DFT results

r²SCAN+rVV10 shifted to the HSE06 gap predicts that Li2PbCeBr8 (space group P-1) has a calculated onset above band gap of 0.25 eV, an onset of direct absorption at 10 per μm of 2.79 eV, a direct absorption at 589 nm of 2.6 per μm and an efficiency of an ideal solar cell 0.5 μm thick by direct absorption of 18.8 %.
r²SCAN+rVV10 predicts that francium lead chloride (Fr₄Pb₃Cl₁₀) (space group No. 139) has a volume of 37.1 Å³/atom.